Computed values

formula & theory & magnetic moment per atom [μ_B/atom] \\
\hline
β-Ga$_2$Se$_3$ & r2SCAN+D3 & 0.00 \\